amorphous InGaZnO4, In atom (neighbours O at 2.11, 2.17, 2.20, 2.25 and 2.30 Å; H at 1.92 Å; nearest metal Ga at 3.11 Å; 1.92 Å from the defect) at an O vacancy holding one H (charge +1; as H on metal; the missing O was bonded to 3 In and 1 Ga; nearest metals In at 2.2 Å, Ga at 2.3 Å, In at 2.3 Å, In at 2.7 Å and Ga at 3.6 Å) by LAK on r2SCAN geometries (remark: such values missed their lab check, which had only other elements; a learned potential made the glass) -> ¹¹⁵In C_Q 149 MHz, asymmetry parameter of the nuclear quadrupole interaction 0.50